First-principles data

Formula  Case  Functional  Remark  Frozen-atom removal energy (to take neutral Cl far away with every atom frozen) [eV]
Si(100)(2×1) with H–Si–Si–H dimers after taking up 3.4 × 10¹⁴ HCl/cm²  recoil ejection of Cl from the surface, outermost Cl atom with 1 Cl-Si bond to the surface, recoil along the outward surface normal, 1.18 nm² cell, 0 K  r2SCAN  this method missed its lab check on differences between elements' cohesive energies  4.45